Calculated properties

AlBBaO6Ti (#146) by r²SCAN (remark: doubtful: it includes the strain energy of another functional's geometry) → ΔE_mix vs. R-3 BaB2TiO6 and R-3 BaAl2TiO6 78.39 meV per atom